hydrogen-passivated Si(100)-2×1 surface with one hydrogen atom on each dimer atom, etch step (*Si)2(*SiH)SiF + HF(g) → (*Si)2SiF2 + *SiH2 (HF breaking the Si-Si dimer bond; doped with P; P in place of a subsurface Si, two bonds from the site), 1.18 nm² cell; r²SCAN+rVV10 (remark: not checked against measurements; a state is metallic, and so sensitive to the k-mesh); adsorption energy of the pre-reaction complex (negative if exothermic) -0.39 eV